Calculated properties

Q: What does r²SCAN+rVV10 give for W(CO)6 on a Si(100)-(2×1) slab whose dimers each hold one OH and one H, with all OH on the same side of the row (coverage 0.85 per nm², intact)?
A: The shortest adsorbate-surface O(ads)···Si(surf) contact (non-bonded) is 3.08 angstrom and the largest Δd(W-C) on adsorption is -0.011 angstrom.

Task: estimate the r²SCAN result for an O atom (bonded to 2 Ga and 1 Zn at 1.82 to 2.12 Å) in a-InGaZnO4 model prepared by cooling at 270 K/ps (defect-free, quenched sample 7) (remark: such values missed their lab check; a learned potential made the glass).
Answer: oxygen-17 quadrupolar coupling C_Q 5.16 MHz and η (EFG) 0.76

Q: What does rev-vdW-DF2 give for an adlayer of atomic C on Ru(10-15) (1.35 nm² cell) (remark: lies above a mixture of thinner and denser layers in rev-vdW-DF2)?
A: The mean formation energy per adsorbate at 5.9 per nm², against CH4(g) and H2(g) is 1.30 eV.

Q: What does r²SCAN+rVV10 give for tetrakis(dimethylamido)hafnium adsorbed on a full inhibitor layer of 1,2,4-triazole (bound by triazole + OH* → C2H2N3* + H2O; 4.2 per nm²), less one molecule per cell, on OH-terminated amorphous HfO2 (6.7 OH nm⁻²) (1.19 nm² cell) (remark: not checked against measurements; one patch of a glass that a learned potential made)?
A: The adsorption energy for molecular (undissociated) adsorption, negative if favorable is -1.23 eV.

Q: What does scalar-relativistic LDA give for an isolated C⁰–I⁰ atom pair (lowest electronic state found, relative to the separate atoms) (remark: not checked against measurements; the basis may hold a barely bound electron too tightly)?
A: The interaction energy at a separation of 0.15 Å is 10391.1 eV.

Task: estimate the HSE06 on r²SCAN geometries result for a Ga atom (bonded to 4 O at 1.83 to 1.91 Å) in amorphous In-Ga-Zn oxide (In:Ga:Zn = 1:2:1) (defect-free, quenched sample 4) (remark: such values missed their lab check; a learned potential made the glass).
Answer: ⁷¹Ga NMR quadrupolar coupling parameter C_Q -18.4 MHz

Task: estimate the harmonic transition-state theory on rev-vdW-DF2 result for the reaction Al(CH3CH(CH2)CH3)(EtCp)* → Al(CH3CH(CH2)CH3)* + (EtCp)* on Al/Ni-terminated NiAl(110) (remark: this method missed its lab check on barriers).
Answer: log10 of the forward rate constant in s⁻¹ at 200 °C 8.2, log10 of the forward rate constant in s⁻¹ at 300 °C 8.9, log10 of the forward rate constant in s⁻¹ at 400 °C 9.4 and log10(k_rev/s⁻¹) at 300 °C, per site at unit coverages 9.1

Q: What does HSE06 ΔSCF give for an O atom (bonded to 2 Zr at 2.05 to 2.18 Å and 1 Hf at 2.06 Å; 2.5 Å from the defect's centre; 2.9 Å into the orthorhombic Hf0.5Zr0.5O2 from the interface) at an O vacancy (charge -2; 1.8 Å into the orthorhombic Hf0.5Zr0.5O2 from the interface) in a stack of orthorhombic Hf0.5Zr0.5O2(100) on amorphous SiO2 (remark: atoms' shifts narrowly missed their lab check; one small model of the interface; the alloy is an ordered stand-in)?
A: The core-level O 1s binding-energy shift (relative to the mean line inside the orthorhombic Hf0.5Zr0.5O2 without the defect) is -0.74 eV.

Task: estimate the transition-state theory on rev-vdW-DF2//r²SCAN+rVV10 result for the reaction O-H* + BuCN → O-(BuCN·H)* (BuCN = pentanenitrile) on OH-terminated amorphous SiO2 (4.1 OH nm⁻²) (1.45 nm² cell, gas at 10 Pa) (remark: this method missed its lab check on sticking probabilities; a lower path may exist; one patch of a glass that a learned potential made; the product can fall back, so it assumes a further step that takes 1 s; the slab has a lower form).
Answer: log₁₀ of the net reaction rate per surface site (s⁻¹) at 150 °C, side reactions ignored -11.5, log₁₀ of the net reaction rate per surface site (s⁻¹) at 250 °C, side reactions ignored -12.0, log₁₀ of the net reaction rate per surface site (s⁻¹) at 350 °C, side reactions ignored -12.4 and log₁₀ of the net reaction rate per surface site (s⁻¹) at 450 °C, side reactions ignored -12.7

Task: estimate the r²SCAN+rVV10//rev-vdW-DF2 result for the surface reaction AlCl2_ads → AlCl_ads + Cl_ads on Al3Sc(111), Al/Sc termination (remark: this method puts whole depositions too far uphill).
Answer: reaction energy for separately adsorbed reactants and products -0.12 eV

Task: estimate the PBEsol on r²SCAN+rVV10 geometries result for GdAlO3 perovskite (stress-free, space group Pnma, pseudocubic axes a ≤ b ≤ c) (remark: not checked against measurements).
Answer: mean Born dynamical charge of gadolinium in the a direction 3.85 e, mean gadolinium dynamical effective charge along the b axis 4.09 e, avg. Gd Born effective charge (BEC, cc component) 4.09 e, mean Born dynamical charge of aluminum in the a direction 2.95 e, mean aluminum dynamical effective charge along the b axis 2.92 e and avg. Al Born effective charge (BEC, cc component) 2.92 e

Q: What does ωB97M-V//PBE0-D3(BJ) give for the gas-phase reaction TiCl3(NMe2) → TiCl2(NMe2) + Cl?
A: The bond-breaking enthalpy at 298 K is 383.4 kJ mol⁻¹, the ΔG (298 K, 1 bar) is 343 kJ mol⁻¹, the ΔG (500 K, 1 bar) is 316 kJ mol⁻¹ and the ΔG (700 K, 1 bar) is 288 kJ mol⁻¹.